Calculated properties

According to PBEsol on HSE06 geometries, a germanium–germanium defect pair (Ge_Y–Ge_Y) in cubic Y2O3 (Ia-3) (charge +1, spin 1/2, on the Y site with 6 O at a mean 2.28 Å and the Y site with 6 O at a mean 2.28 Å, about C1 symmetry, nucleus: Ge with 3 O at 1.82 to 1.89 Å, part of the defect and with the most spin) (remark: this charge is never the stable one; the sign means little, as η is near 1) has a nuclear quadrupole coupling constant CQ of ⁷³Ge of 14.5 MHz.

According to DFT-HSE06, a germanium substitutional on hafnium in zircon-type HfSiO4 (charge +1, spin 1/2, about C1 symmetry, nucleus: Ge with 6 O at 1.89 to 2.01 Å, part of the defect, 2.91 Å from the atom with the most spin) (remark: the sign means little, as η is near 1) has a nuclear quadrupole coupling constant CQ of ⁷³Ge of -24.9 MHz and an EFG asymmetry (Vxx − Vyy)/Vzz of 0.91.

According to DD-PBE0 on HSE06 geometries, a vacancy–gallium defect pair (Va_O–Ga_Ge) in rutile GeO2 (P4_2/mnm) (charge 0, spin 1/2, about Cs symmetry, nucleus: Ge with 6 O at 1.88 to 1.90 Å, 3.41 Å from the atom with the most spin) (remark: this charge is never the stable one) has a nuclear quadrupole coupling constant CQ of ⁷³Ge of 13.2 MHz and an atomic spin population (Voronoi partitioning) of 0.017 electrons.

At the PBEsol on HSE06 geometries level, a germanium–iron defect pair (Ge_Ga–Fe_Ga) in β-Ga2O3 (charge +1, spin 5/2, on the Ga site with 4 O at a mean 1.84 Å and the Ga site with 6 O at a mean 2.00 Å, about C1 symmetry, nucleus: Ge with 4 O at 1.75 to 1.77 Å, part of the defect, 3.51 Å from the atom with the most spin) (remark: the sign means little, as η is near 1) shows a nuclear quadrupole coupling constant CQ of ⁷³Ge of 18.9 MHz.